First-principles data

PBE0-D3(BJ)//ωB97X-D3(BJ) gives the gas-phase dissociative ionization e⁻ + Se(NH2)(NEtMe) → Se(NH2) + NEtMe⁺ (rearranged) + 2 e⁻ (remark: not checked against measurements) a thermochemical threshold at 0 K of 7.11 eV. CCSD(T)//ωB97X-D3(BJ) predicts that the gas-phase ion-pair formation e⁻ + BBr2I → BBrI⁺ + Br⁻ + e⁻ (remark: not checked against measurements) has a thermochemical threshold at 0 K of 7.82 eV. CCSD(T)//ωB97X-D3(BJ) predicts that the gas-phase dissociative ionization e⁻ + OsMe → Os⁺ + CH3 + 2 e⁻ (remark: not checked against measurements) has a thermochemical threshold at 0 K of 10.70 eV. PBE0-D3(BJ)//ωB97X-D3(BJ) gives the gas-phase dissociative electron attachment e⁻ + SiHFI2 → SiHFI + I⁻ (remark: not checked against measurements) a thermochemical threshold at 0 K of 0.16 eV. PBE0-D3(BJ)//ωB97X-D3(BJ) predicts that the gas-phase dissociative electron attachment e⁻ + MoCl3(OMe) → MoCl3 + OCH3⁻ (remark: not checked against measurements) has a thermochemical threshold at 0 K of 1.78 eV. PBE0-D3(BJ)//ωB97X-D3(BJ) predicts that the gas-phase ion-pair formation e⁻ + MoOCl(NEtMe) → MoCl(NEtMe)⁺ (rearranged) + O⁻ + e⁻ (remark: not checked against measurements; a ground state's spin is unsure) has a thermochemical threshold at 0 K of 11.60 eV. ωB97M-V//ωB97X-D3(BJ) gives the gas-phase ion-pair formation e⁻ + NbCl4(SMe) → NbCl4⁺ + SMe⁻ + e⁻ (remark: not checked against measurements) a thermochemical threshold at 0 K of 8.01 eV. PBE0-D3(BJ)//ωB97X-D3(BJ) predicts that gas-phase dissociative attachment (e + SiF$_{3}$(NiPr$_{2}$) → NiPr$_{2}$⁻ + SiF$_{3}$) (remark: not checked against measurements) has a thermochemical threshold at 0 K of 3.67 eV. B2GP-PLYP-D3(BJ)//ωB97X-D3(BJ) predicts that dissociative ionization of gaseous BH$_{2}$(PH$_{3}$) by electron impact to give BH$_{2}$ + PH$_{3}$⁺ + 2 e⁻ (remark: not checked against measurements) has a thermochemical threshold at 0 K of 11.15 eV. ωB97M-V//ωB97X-D3(BJ) predicts that the gas-phase dissociative ionization e⁻ + Nb(NtBu)Br3 → Nb(NtBu)Br2 + Br⁺ + 2 e⁻ (remark: not checked against measurements) has a thermochemical threshold at 0 K of 15.47 eV. ωB97M-V//ωB97X-D3(BJ) predicts that the gas-phase ion-pair formation e⁻ + TaF5(PH3) → TaF4(PH3)⁺ + F⁻ + e⁻ (remark: not checked against measurements) has a thermochemical threshold at 0 K of 9.46 eV. PBE0-D3(BJ)//ωB97X-D3(BJ) predicts that the WF$_{2}$Cl$_{2}$⁻ + F dissociation channel of electron attachment to an isolated WF$_{3}$Cl$_{2}$ molecule (remark: not checked against measurements) has a thermochemical threshold at 0 K of 2.38 eV. ωB97M-V//ωB97X-D3(BJ) gives the gas-phase ion-pair formation e⁻ + ZrCpF3 → ZrCpF2⁺ + F⁻ + e⁻ (remark: not checked against measurements) a thermochemical threshold at 0 K of 9.87 eV. ωB97M-V//ωB97X-D3(BJ) gives the gas-phase dissociative ionization e⁻ + GaMe(vinyl) → Ga(vinyl)⁺ + CH3 + 2 e⁻ (remark: not checked against measurements) a thermochemical threshold at 0 K of 9.24 eV. PBE0-D3(BJ)//ωB97X-D3(BJ) predicts that the dipolar dissociation (DD) channel e⁻ + SnH$_{3}$(SH) → [SH]⁻ + [SnH$_{3}$]⁺ + e⁻ (gas phase) (remark: not checked against measurements) has a thermochemical threshold at 0 K of 8.51 eV. r2SCAN-D4//ωB97X-D3(BJ) predicts that dissociative ionization of gaseous PH(NH$_{2}$) by electron impact to give PH + NH$_{2}$⁺ + 2 e⁻ (remark: not checked against measurements; a structure keeps a stray imaginary mode) has a thermochemical threshold at 0 K of 14.26 eV. ωB97M-V//ωB97X-D3(BJ) predicts that the gas-phase ion-pair formation e⁻ + Te(OH)(OMe) → Te(OH)⁻ + OCH3⁺ (rearranged) + e⁻ (remark: not checked against measurements) has a thermochemical threshold at 0 K of 7.68 eV. ωB97M-V//ωB97X-D3(BJ) predicts that the gas-phase ion-pair formation e⁻ + TMDSO → (CH3)2SiHOSiH(CH2)CH3⁺ (rearranged) + H⁻ + e⁻ (parent molecule: 1,1,3,3-tetramethyldisiloxane) (remark: not checked against measurements) has a thermochemical threshold at 0 K of 8.99 eV. B2GP-PLYP-D3(BJ)//ωB97X-D3(BJ) gives the gas-phase dissociative ionization e⁻ + TiF4(NMe3) → TiF4 + NMe3⁺ + 2 e⁻ (remark: not checked against measurements) a thermochemical threshold at 0 K of 8.74 eV. B2GP-PLYP-D3(BJ)//ωB97X-D3(BJ) predicts that the electron-induced heterolytic cleavage TaCl$_{4}$I → TaCl$_{3}$I⁺ + Cl⁻ in the gas phase (remark: not checked against measurements) has a thermochemical threshold at 0 K of 7.02 eV. CCSD(T)//ωB97X-D3(BJ) gives the gas-phase ion-pair formation e⁻ + SeMe(iPr) → Se(iPr)⁻ + CH3⁺ + e⁻ (remark: not checked against measurements) a thermochemical threshold at 0 K of 10.56 eV. ωB97M-V//ωB97X-D3(BJ) gives the gas-phase electron-impact dissociative ionization e + VO$_{2}$F → VOF⁺ + O + 2e (remark: not checked against measurements; unsure, as CCSD(T) disagrees) a thermochemical threshold at 0 K of 13.97 eV. B2GP-PLYP-D3(BJ)//ωB97X-D3(BJ) predicts that the gas-phase reaction e + SiOI$_{2}$ → SiI$_{2}$ + O⁺ + 2e (remark: not checked against measurements) has a thermochemical threshold at 0 K of 19.16 eV. ωB97M-V//ωB97X-D3(BJ) predicts that the gas-phase dissociative electron attachment e⁻ + SiCpCl2 → SiCpCl⁻ (rearranged) + Cl (remark: not checked against measurements) has a thermochemical threshold at 0 K of 2.02 eV.